TASK on r2SCAN geometries run on In-doped ZnO (P63mc, 2.78% of Zn sites substituted, 1.2×10²¹ cm⁻³), without spin-orbit coupling, periodic arrangement of neutral dopant atoms, undoped bulk r2SCAN cell dimensions (remark: the same calculation in HSE06 missed its lab check) finished: optical bandgap increase with EF raised rigidly in the undoped host bands to give the same electron count = 1.281 eV, electron optical mass (pristine host, rigid-band model, same carrier concentration) = 0.460 m0, unscreened intraband plasma energy ħω_p of the dopant-free host with the Fermi level rigidly shifted to the same electron density = 1.88 eV
LAK on r2SCAN geometries run on InGaZnO4 (R3m) doped with aluminum to 4.9×10²⁰ atoms/cm³ (4% of the zinc sites), ordered uncharged dopants in a crystal with separate gallium and zinc layers, r2SCAN-optimized lattice of the undoped material, spin-orbit effects ignored (remark: the same calculation in HSE06 missed its lab check) finished: optical bandgap increase with EF raised rigidly in the undoped host bands to give the same electron count = 0.766 eV, electron optical mass (pristine host, rigid-band model, same carrier concentration) = 0.359 m0, unscreened intraband plasma energy ħω_p of the dopant-free host with the Fermi level rigidly shifted to the same electron density = 1.37 eV
LAK on r2SCAN geometries run on c-Ge (Fd-3m) at a substitutional As doping level of 8.1×10²⁰ cm⁻³ (atomic fraction 1.85%), periodic charge-neutral doping, pristine r2SCAN lattice constants, SOC not included, using the L-valley conduction band edge (remark: the same calculation in HSE06 missed its lab check) finished: optical bandgap increase with EF raised rigidly in the undoped host bands to give the same electron count = 0.397 eV, electron optical mass (pristine host, rigid-band model, same carrier concentration) = 0.188 m0, unscreened intraband plasma energy ħω_p of the dopant-free host with the Fermi level rigidly shifted to the same electron density = 2.44 eV
TASK on r2SCAN geometries run on GaAs:Be (F-43m, N_Be = 6.9×10²⁰ cm⁻³, 3.12% of Ga sites), without spin-orbit coupling, periodic arrangement of neutral dopant atoms, undoped bulk r2SCAN cell dimensions (remark: the same calculation in HSE06 missed its lab check) finished: band-filling shift of the absorption edge for as many holes in the rigid bands of the dopant-free host = 0.421 eV, optical effective mass m*_opt (undoped host, rigid bands, same hole concentration) = 0.400 m0, ħω_p (unscreened, undoped host in the RBA, equal hole density) = 1.54 eV
HSE06 on r2SCAN geometries run on F-doped ZnO (P63mc, 2.78% of O sites substituted, 1.2×10²¹ cm⁻³), without spin-orbit coupling, periodic arrangement of neutral dopant atoms, undoped bulk r2SCAN cell dimensions (remark: this method missed its lab check) finished: optical bandgap increase with EF raised rigidly in the undoped host bands to give the same electron count = 1.320 eV, electron optical mass (pristine host, rigid-band model, same carrier concentration) = 0.447 m0, unscreened intraband plasma energy ħω_p of the dopant-free host with the Fermi level rigidly shifted to the same electron density = 1.90 eV
HSE06 on r2SCAN geometries run on ZnO (P63mc) with La on 6.25% of the Zn sites (2.6×10²¹ cm⁻³), periodic array of neutral dopants, at the undoped r2SCAN lattice, no spin-orbit coupling (remark: this method missed its lab check) finished: optical bandgap increase with EF raised rigidly in the undoped host bands to give the same electron count = 1.999 eV, electron optical mass (pristine host, rigid-band model, same carrier concentration) = 0.550 m0, unscreened intraband plasma energy ħω_p of the dopant-free host with the Fermi level rigidly shifted to the same electron density = 2.57 eV
LAK on r2SCAN geometries run on Zr-doped InGaZnO4 (R3m, 11.1% of Ga sites substituted, 1.4×10²¹ cm⁻³), ordered uncharged dopants in a crystal with separate gallium and zinc layers, r2SCAN-optimized lattice of the undoped material, spin-orbit effects ignored (remark: the same calculation in HSE06 missed its lab check) finished: optical bandgap increase with EF raised rigidly in the undoped host bands to give the same electron count = 1.323 eV, electron optical mass (pristine host, rigid-band model, same carrier concentration) = 0.466 m0, unscreened intraband plasma energy ħω_p of the dopant-free host with the Fermi level rigidly shifted to the same electron density = 2.01 eV
HSE06 on r2SCAN geometries run on InP:Be (F-43m, N_Be = 6.1×10²⁰ cm⁻³, 3.12% of In sites), periodic impurity array (q = 0), undoped r2SCAN+rVV10 latt. params., w/o SOC (remark: this method missed its lab check) finished: absorption-edge blueshift = 0.322 eV, hole effective mass from the plasma frequency = 0.506 m0, Drude plasma frequency = 1.29 eV
DFT-r2SCAN run on GaAs:Be (F-43m, N_Be = 3.4×10²⁰ cm⁻³, 1.56% of Ga sites), without spin-orbit coupling, periodic arrangement of neutral dopant atoms, undoped bulk r2SCAN cell dimensions (remark: the same calculation in HSE06 missed its lab check) finished: absorption-edge blueshift = 0.294 eV, hole effective mass from the plasma frequency = 0.400 m0, Drude plasma frequency = 1.09 eV
DFT-r2SCAN run on InAs:Sn (F-43m, N_Sn = 5.6×10²⁰ cm⁻³, 3.12% of In sites), periodic impurity array (q = 0), undoped r2SCAN+rVV10 latt. params., w/o SOC (remark: the same calculation in HSE06 missed its lab check; the sampled k-points may miss some valleys) finished: increase in the optical gap ΔEg,opt (undoped host, equal electron density in jellium) = 1.417 eV, optical effective mass m*_opt of the dopant-free host with as many extra electrons and a uniform neutralizing background = 0.237 m0, Drude plasma frequency of the pristine host with the same electron concentration and a uniform compensating background = 1.80 eV
LAK on r2SCAN geometries run on GaAs:Sn (F-43m, N_Sn = 8.1×10²⁰ cm⁻³, 3.7% of Ga sites), without spin-orbit coupling, periodic arrangement of neutral dopant atoms, undoped bulk r2SCAN cell dimensions (remark: the same calculation in HSE06 missed its lab check; the sampled k-points may miss some valleys) finished: increase in the optical gap ΔEg,opt (undoped host, equal electron density in jellium) = 0.651 eV, optical effective mass m*_opt of the dopant-free host with as many extra electrons and a uniform neutralizing background = 0.217 m0, Drude plasma frequency of the pristine host with the same electron concentration and a uniform compensating background = 2.27 eV
TASK on r2SCAN geometries run on InAs:Mg (F-43m, N_Mg = 2.8×10²⁰ cm⁻³, 1.56% of In sites), periodic impurity array (q = 0), undoped r2SCAN+rVV10 latt. params., w/o SOC (remark: the same calculation in HSE06 missed its lab check) finished: band-filling shift of the absorption edge for as many holes in the rigid bands of the dopant-free host = 0.245 eV, optical effective mass m*_opt (undoped host, rigid bands, same hole concentration) = 0.451 m0, ħω_p (unscreened, undoped host in the RBA, equal hole density) = 0.922 eV
LAK on r2SCAN geometries run on Te-doped InP (F-43m, 6.25% of P sites substituted, 1.2×10²¹ cm⁻³), periodic impurity array (q = 0), undoped r2SCAN+rVV10 latt. params., w/o SOC (remark: the same calculation in HSE06 missed its lab check; the sampled k-points may miss some valleys) finished: increase in the optical gap ΔEg,opt (undoped host, equal electron density in jellium) = 0.997 eV, optical effective mass m*_opt of the dopant-free host with as many extra electrons and a uniform neutralizing background = 0.326 m0, Drude plasma frequency of the pristine host with the same electron concentration and a uniform compensating background = 2.28 eV
TASK on r2SCAN geometries run on InAs (F-43m) with Se on 6.25% of the As sites (1.1×10²¹ cm⁻³), periodic array of neutral dopants, at the undoped r2SCAN+rVV10 lattice, no spin-orbit coupling (remark: the same calculation in HSE06 missed its lab check) finished: optical bandgap increase with EF raised rigidly in the undoped host bands to give the same electron count = 1.528 eV, electron optical mass (pristine host, rigid-band model, same carrier concentration) = 0.272 m0, unscreened intraband plasma energy ħω_p of the dopant-free host with the Fermi level rigidly shifted to the same electron density = 2.37 eV
DFT-r2SCAN run on Ge (Fd-3m) with Al on 0.781% of the Ge sites (3.4×10²⁰ cm⁻³), periodic array of neutral dopants, at the undoped r2SCAN lattice, no spin-orbit coupling, conduction band edge taken at L (remark: the same calculation in HSE06 missed its lab check) finished: band-filling shift of the absorption edge for as many holes in the rigid bands of the dopant-free host = 0.421 eV, optical effective mass m*_opt (undoped host, rigid bands, same hole concentration) = 0.267 m0, ħω_p (unscreened, undoped host in the RBA, equal hole density) = 1.33 eV
DFT-r2SCAN run on SnO2 (P42/mnm) doped on the O site at an atomic ratio Br/(Br+O) of 3.12% (1.7×10²¹ cm⁻³), periodic array of neutral dopants, at the undoped r2SCAN lattice, site symmetry m, no spin-orbit coupling (remark: the same calculation in HSE06 missed its lab check; another form is close in energy, and other methods may prefer it) finished: optical bandgap increase with EF raised rigidly in the undoped host bands to give the same electron count = 1.818 eV, electron optical mass (pristine host, rigid-band model, same carrier concentration) = 0.454 m0, unscreened intraband plasma energy ħω_p of the dopant-free host with the Fermi level rigidly shifted to the same electron density = 2.29 eV
LAK on r2SCAN geometries run on β-Ga2O3 (C2/m) with 8.33% Hf occupancy of the Ga sublattice (N_Hf = 3.2×10²¹ cm⁻³), periodic supercell, dopant charge state q = 0, site next to 6 O, undoped r2SCAN cell parameters, SOC not included (remark: the same calculation in HSE06 missed its lab check) finished: optical bandgap increase with EF raised rigidly in the undoped host bands to give the same electron count = 1.893 eV, electron optical mass (pristine host, rigid-band model, same carrier concentration) = 0.587 m0, unscreened intraband plasma energy ħω_p of the dopant-free host with the Fermi level rigidly shifted to the same electron density = 2.73 eV
HSE06 on r2SCAN geometries run on Ge (Fd-3m) with Ga on 1.56% of the Ge sites (6.8×10²⁰ cm⁻³), periodic array of neutral dopants, at the undoped r2SCAN lattice, no spin-orbit coupling, conduction band edge taken at L (remark: this method missed its lab check) finished: absorption-edge blueshift = 0.550 eV, hole effective mass from the plasma frequency = 0.288 m0, Drude plasma frequency = 1.81 eV
HSE06 on r2SCAN geometries run on Ge (Fd-3m) with B on 3.12% of the Ge sites (1.4×10²¹ cm⁻³), periodic array of neutral dopants, at the undoped r2SCAN lattice, no spin-orbit coupling, conduction band edge taken at L (remark: this method missed its lab check) finished: band-filling shift of the absorption edge for as many holes in the rigid bands of the dopant-free host = 0.883 eV, optical effective mass m*_opt (undoped host, rigid bands, same hole concentration) = 0.318 m0, ħω_p (unscreened, undoped host in the RBA, equal hole density) = 2.44 eV
LAK on r2SCAN geometries run on GaN (P63mc) with Zn on 2.08% of the Ga sites (9.2×10²⁰ cm⁻³), periodic array of neutral dopants, at the undoped r2SCAN lattice, no spin-orbit coupling (remark: the same calculation in HSE06 missed its lab check) finished: band-filling shift of the absorption edge for as many holes in the rigid bands of the dopant-free host = 0.227 eV, optical effective mass m*_opt (undoped host, rigid bands, same hole concentration) = 1.47 m0, ħω_p (unscreened, undoped host in the RBA, equal hole density) = 0.927 eV
DFT-r2SCAN run on heavily titanium-doped In2O3 (Ia-3) with 6.25% indium-site substitution (1.9×10²¹ cm⁻³), uncharged dopants in a regular array, each next to 6 oxygen atoms, r2SCAN lattice as before doping, point symmetry 2 at the dopant, SOC ignored (remark: the same calculation in HSE06 missed its lab check; another form is close in energy, and other methods may prefer it) finished: optical bandgap increase with EF raised rigidly in the undoped host bands to give the same electron count = 1.716 eV, electron optical mass (pristine host, rigid-band model, same carrier concentration) = 0.463 m0, unscreened intraband plasma energy ħω_p of the dopant-free host with the Fermi level rigidly shifted to the same electron density = 2.38 eV
LAK on r2SCAN geometries run on InAs:Cd (F-43m, N_Cd = 2.8×10²⁰ cm⁻³, 1.56% of In sites), periodic impurity array (q = 0), undoped r2SCAN+rVV10 latt. params., w/o SOC (remark: the same calculation in HSE06 missed its lab check) finished: band-filling shift of the absorption edge for as many holes in the rigid bands of the dopant-free host = 0.239 eV, optical effective mass m*_opt (undoped host, rigid bands, same hole concentration) = 0.482 m0, ħω_p (unscreened, undoped host in the RBA, equal hole density) = 0.891 eV
DFT-r2SCAN run on SnO2 (P42/mnm) doped on the Sn site at an atomic ratio P/(P+Sn) of 4.17% (1.1×10²¹ cm⁻³), without spin-orbit coupling, periodic arrangement of neutral dopant atoms, undoped bulk r2SCAN cell dimensions (remark: the same calculation in HSE06 missed its lab check) finished: optical bandgap increase with EF raised rigidly in the undoped host bands to give the same electron count = 1.486 eV, electron optical mass (pristine host, rigid-band model, same carrier concentration) = 0.405 m0, unscreened intraband plasma energy ħω_p of the dopant-free host with the Fermi level rigidly shifted to the same electron density = 1.98 eV
TASK on r2SCAN geometries run on Ge (Fd-3m) with Sb on 3.12% of the Ge sites (1.4×10²¹ cm⁻³), periodic array of neutral dopants, at the undoped r2SCAN lattice, no spin-orbit coupling, conduction band edge taken at L (remark: the same calculation in HSE06 missed its lab check) finished: optical bandgap increase with EF raised rigidly in the undoped host bands to give the same electron count = 0.694 eV, electron optical mass (pristine host, rigid-band model, same carrier concentration) = 0.194 m0, unscreened intraband plasma energy ħω_p of the dopant-free host with the Fermi level rigidly shifted to the same electron density = 3.11 eV
LAK on r2SCAN geometries run on InAs:Si (F-43m, N_Si = 6.6×10²⁰ cm⁻³, 3.7% of As sites), periodic impurity array (q = 0), undoped r2SCAN+rVV10 latt. params., w/o SOC (remark: the same calculation in HSE06 missed its lab check) finished: absorption-edge blueshift = 0.358 eV, hole effective mass from the plasma frequency = 0.496 m0, Drude plasma frequency = 1.35 eV
DFT-r2SCAN run on InP:Si (F-43m, N_Si = 7.3×10²⁰ cm⁻³, 3.7% of P sites), periodic impurity array (q = 0), undoped r2SCAN+rVV10 latt. params., w/o SOC (remark: the same calculation in HSE06 missed its lab check) finished: absorption-edge blueshift = 0.244 eV, hole effective mass from the plasma frequency = 0.525 m0, Drude plasma frequency = 1.38 eV
LAK on r2SCAN geometries run on InAs (F-43m) with Mg on 6.25% of the In sites (1.1×10²¹ cm⁻³), periodic array of neutral dopants, at the undoped r2SCAN+rVV10 lattice, no spin-orbit coupling (remark: the same calculation in HSE06 missed its lab check) finished: band-filling shift of the absorption edge for as many holes in the rigid bands of the dopant-free host = 0.534 eV, optical effective mass m*_opt (undoped host, rigid bands, same hole concentration) = 0.516 m0, ħω_p (unscreened, undoped host in the RBA, equal hole density) = 1.72 eV
HSE06 on r2SCAN geometries run on InGaZnO4 (R3m) with Zr on 25% of the Ga sites (3.1×10²¹ cm⁻³), crystal with Ga and Zn in separate layers, periodic array of neutral dopants, at the undoped r2SCAN lattice, no spin-orbit coupling (remark: this method missed its lab check) finished: optical bandgap increase with EF raised rigidly in the undoped host bands to give the same electron count = 2.012 eV, electron optical mass (pristine host, rigid-band model, same carrier concentration) = 0.637 m0, unscreened intraband plasma energy ħω_p of the dopant-free host with the Fermi level rigidly shifted to the same electron density = 2.58 eV
LAK on r2SCAN geometries run on InAs (F-43m) with Se on 3.12% of the As sites (5.6×10²⁰ cm⁻³), periodic array of neutral dopants, at the undoped r2SCAN+rVV10 lattice, no spin-orbit coupling (remark: the same calculation in HSE06 missed its lab check) finished: optical bandgap increase with EF raised rigidly in the undoped host bands to give the same electron count = 1.291 eV, electron optical mass (pristine host, rigid-band model, same carrier concentration) = 0.251 m0, unscreened intraband plasma energy ħω_p of the dopant-free host with the Fermi level rigidly shifted to the same electron density = 1.75 eV
DFT-r2SCAN run on InAs:Te (F-43m, N_Te = 5.6×10²⁰ cm⁻³, 3.12% of As sites), periodic impurity array (q = 0), undoped r2SCAN+rVV10 latt. params., w/o SOC (remark: the same calculation in HSE06 missed its lab check) finished: optical bandgap increase with EF raised rigidly in the undoped host bands to give the same electron count = 1.426 eV, electron optical mass (pristine host, rigid-band model, same carrier concentration) = 0.237 m0, unscreened intraband plasma energy ħω_p of the dopant-free host with the Fermi level rigidly shifted to the same electron density = 1.80 eV
TASK on r2SCAN geometries run on Ge (Fd-3m) with Tl on 1.56% of the Ge sites (6.8×10²⁰ cm⁻³), periodic array of neutral dopants, at the undoped r2SCAN lattice, no spin-orbit coupling, conduction band edge taken at L (remark: the same calculation in HSE06 missed its lab check) finished: absorption-edge upshift ΔE (undoped host + jellium, same hole concentration p) = 0.678 eV, hole optical mass in the jellium-doped pure host at equal carrier density = 0.268 m0, unscreened Drude plasma frequency of the pure host with equivalent jellium-compensated hole doping = 1.87 eV
TASK on r2SCAN geometries run on GaN:Mg (P6₃mc) with [Mg] = 6.1×10²⁰ cm⁻³ (1.39% of Ga sites), without spin-orbit coupling, periodic arrangement of neutral dopant atoms, undoped bulk r2SCAN cell dimensions (remark: the same calculation in HSE06 missed its lab check) finished: band-filling shift of the absorption edge for as many holes in the rigid bands of the dopant-free host = 0.176 eV, optical effective mass m*_opt (undoped host, rigid bands, same hole concentration) = 1.43 m0, ħω_p (unscreened, undoped host in the RBA, equal hole density) = 0.767 eV